[LDA] matlockite PbFCl, (001) biaxial strain, ε∥ = -2.25%, ε⊥ = 0: energy relative to the unstrained cell = 10.17 meV/atom, mean in-plane stress, positive in tension = -3.965 GPa
[GGA-PBE] ZnCdW2O8 (P2), -1.6% uniaxial strain along [100]: energy relative to the unstrained cell = 1.332 meV/atom, uniaxial stress, positive in tension = -1.979 GPa
[GGA-PBEsol] Li2NbBiO6 (R-3, No. 148), biaxially strained by -1% in the (11-20) plane: energy relative to the unstrained cell = 1.863 meV/atom, mean in-plane stress, positive in tension = -2.690 GPa
[MEAM (force field)] Fe (I4/mmm, No. 139), +3.38% [110]/[001] shear strain: energy relative to the unstrained cell = 3.139 meV/atom, shear stress = 2.552 GPa
[PET-OMat-S (machine-learned potential)] In3AlGa2P6 (P31m), +1% biaxial strain in the (0001) plane: energy relative to the unstrained cell = 2.150 meV/atom, mean in-plane stress, positive in tension = 1.444 GPa
[GGA-PBE] InGaAl2N4 (P-42m, No. 111), +2% [100] uniaxial strain: energy relative to the unstrained cell = 2.308 meV/atom, uniaxial stress, positive in tension = 3.188 GPa
[PET-MAD-S 1.6 (machine-learned potential)] ZnLa2P2Te (P-6m2, No. 187), biaxially strained by -0.75% in the (0001) plane: energy relative to the unstrained cell = 0.898 meV/atom, mean in-plane stress, positive in tension = -0.565 GPa
[PET-OMAD-S (machine-learned potential)] Ti2Nb2CN3 (Pmmm, No. 47), biaxially strained by +1% in the (100) plane: energy relative to the unstrained cell = 3.398 meV/atom, mean in-plane stress, positive in tension = 5.287 GPa
[GGA-PBEsol] CrHf4NbN6 (P-3m1, No. 164), -1.2% [0001] uniaxial strain (remark: doubtful): energy relative to the unstrained cell = 1.457 meV/atom
[MACE-MPA-0 (machine-learned potential)] Sc2AlN3 (P-3m1, No. 164), +3% [1-100] uniaxial strain: energy relative to the unstrained cell = 9.561 meV/atom, uniaxial stress, positive in tension = 9.493 GPa
[PET-OMat-S (machine-learned potential)] Ba2TiRuO6 (P4/mmm, No. 123), biaxially strained by -0.5% in the (001) plane: energy relative to the unstrained cell = 0.610 meV/atom, mean in-plane stress, positive in tension = -1.512 GPa
[PET-MAD-S 1.6 (machine-learned potential)] Sn7Si (Cm), +1.5% biaxial strain in the (001) plane: energy relative to the unstrained cell = 3.679 meV/atom, mean in-plane stress, positive in tension = 1.141 GPa